First-principles data

Crystal	Space group	Case	Theory	Remark	Energy of formation [eV]	measured
orthorhombic Mg2FeO4 (magnesium iron oxide)	Fddd, No. 70	neutral native O interstitial (O_i), 28-atom cell, from the pure elements	MS1	doubtful: it includes the strain energy of another functional's geometry	1.67	-
tetragonal TiWRh3Co3 intermetallic	P-4m2, No. 115	neutral W on the Co site (W_Co) (next to 2 Co, 6 Rh, 2 Ti and 2 W), 32-atom cell, from the pure elements	PET-OMat-S (machine-learned potential)	-	1.08	-
trigonal ZrTiSnS6 (zirconium titanium tin sulfide)	P3m1, No. 156	neutral H interstitial defect (H_i), 36-atom cell, from the pure elements	rVV10	-	1.56	-
orthorhombic AgNaN2O4	Fdd2, No. 43	neutral O vacancy (V_O) (3-fold site), 32-atom cell, from the pure elements	GGA-PBEsol	-	2.65	-
orthorhombic YScN2 (yttrium scandium nitride)	Pmm2, No. 25	neutral Sc vacancy (V_Sc) (site 2 of 4), 32-atom cell, from the pure elements	r²SCAN	-	9.65	-
trigonal Ca2Al2Se5 (calcium aluminum selenide)	P-3m1, No. 164	neutral Se vacancy (V_Se) (6-fold site), 36-atom cell, from the pure elements	LDA	doubtful: it includes the strain energy of another functional's geometry	4.32	-
hexagonal MgZr6Sn intermetallic	P-6m2, No. 187	neutral Zr vacancy (V_Zr) (site 1 of 2), 24-atom cell, from the pure elements	GGA-PBEsol	-	2.23	-
Cd3ZnSn2O8	Imm2	neutral Cd-on-Sn antisite, 28-atom cell, from the pure elements	r²SCAN	-	4.78	-
Ba2LaRuO6	R-3	neutral Ba vacancy, 30-atom cell, from the pure elements	vdW-DF2	not the ground state; doubtful: it includes the strain energy of another functional's geometry	6.91	-
rhombohedral Ti2InS (titanium indium sulfide)	R3m, No. 160	neutral In vacancy (V_In), 28-atom cell, from the pure elements	LDA	doubtful: it includes the strain energy of another functional's geometry	2.79	-
hcp metallic rhodium	P63/mmc, No. 194	neutral vacancy (V_Rh), 36-atom cell, from the pure elements	MEAM (force field)	-	2.63	Rh (Fm-3m): vacancy formation energy 1.71 eV
rhombohedral CaPdNi2 intermetallic	R-3m, No. 166	neutral Ni vacancy (V_Ni), 36-atom cell, from the pure elements	r²SCAN	-	1.10	-
tetragonal ZrNaRb2OF5	I4mm, No. 107	neutral Na on the Rb site (Na_Rb), 30-atom cell, from the pure elements	LAK	doubtful: it includes the strain energy of another functional's geometry	0.83	-
Ga2AlN2P	Imm2	neutral P-on-N antisite, 30-atom cell, from the pure elements	PET-OMat-S (machine-learned potential)	-	1.13	-
monoclinic SnCuSbSe3	P21/m, No. 11	neutral native Sn interstitial (Sn_i), 24-atom cell, from the pure elements	r2SCAN+SOC	doubtful: it includes the strain energy of another functional's geometry	1.12	-
cubic VCo7 intermetallic	Fm-3m, No. 225	neutral vanadium vacancy (Vac_V), 32-atom cell, Co-rich	MACE-MPA-0 (machine-learned potential)	-	1.72	-
Zr6CN2	P-31m	neutral C interstitial, 27-atom cell, from the pure elements	r²SCAN	-	-2.22	-
trigonal Ni7Ag2 intermetallic	P-31m, No. 162	neutral Ni on the Ag site (Ni_Ag), 27-atom cell, Ni-rich	MACE-MPA-0 (machine-learned potential)	-	0.39	-
monoclinic LiAuP2 (lithium gold phosphide)	Cc, No. 9	neutral P vacancy (V_P) (4-fold site), 32-atom cell, from the pure elements	PET-MAD-S 1.6 (machine-learned potential)	-	1.79	-
rhombohedral Sr4Te3 (strontium telluride)	R-3m, No. 166	neutral native Te interstitial (Te_i), 28-atom cell, Sr-rich	AM05	doubtful: it includes the strain energy of another functional's geometry	-0.18	-
tetragonal MgZn2Te3 (magnesium zinc telluride)	I-4m2, No. 119	neutral Mg on the Zn site (Mg_Zn), 30-atom cell, from the pure elements	r2SCAN+D3(BJ)-ATM	-	-0.95	-
rhombohedral TiTa3O6 (titanium tantalum oxide)	R-3, No. 148	neutral H interstitial defect (H_i), 40-atom cell, from the pure elements	GGA-PBEsol	-	-0.32	-
monoclinic Ba2AlTe4 (barium aluminum telluride)	P21/m, No. 11	neutral Ba vacancy (V_Ba) (9-fold site), 28-atom cell, from the pure elements	HSE	doubtful: it includes the strain energy of another functional's geometry	5.46	-
hexagonal Ba2AgAuAs2 (barium silver gold arsenide)	P-6m2, No. 187	neutral Ag vacancy (V_Ag), 24-atom cell, from the pure elements	PET-OMat-S (machine-learned potential)	-	0.46	-
tetragonal ScTi2InC (scandium titanium indium carbide)	P4/mmm, No. 123	neutral native C interstitial (C_i), 30-atom cell, from the pure elements	HSE	doubtful: it includes the strain energy of another functional's geometry	-0.71	-
orthorhombic ordered GaP0.6As0.4	Imm2, No. 44	neutral P vacancy (V_P) (site 2 of 2), 50-atom cell, from the pure elements	GGA-PBEsol	doubtful	3.40	-
MgCrGaS4	Imma	neutral Cr vacancy, 28-atom cell, from the pure elements	r²SCAN	doubtful	6.27	-
cubic K3WS4 (potassium tungsten sulfide)	I-43m, No. 217	neutral K vacancy (V_K), 32-atom cell, from the pure elements	GGA-PBEsol	-	0.99	-
monoclinic Ga6NP3As2	Pm, No. 6	neutral native P interstitial (P_i), 24-atom cell, from the pure elements	r2SCAN+D3(BJ)	-	1.48	-
trigonal VMo3Se3Te5	P3m1, No. 156	neutral vanadium on the Mo site (site 2 of 3), 36-atom cell, from the pure elements	SevenNet-0 (machine-learned potential)	doubtful: it includes the strain energy of another functional's geometry	0.03	-
rhombohedral Pd3NiSe6 (palladium nickel selenide)	R3, No. 146	neutral Pd vacancy (V_Pd) (site 1 of 3), 30-atom cell, from the pure elements	GGA-PBEsol	-	1.22	-
monoclinic In6PAs2Sb3	Cm, No. 8	neutral In vacancy (V_In) (site 4 of 6), 24-atom cell, from the pure elements	r²SCAN	doubtful	3.35	-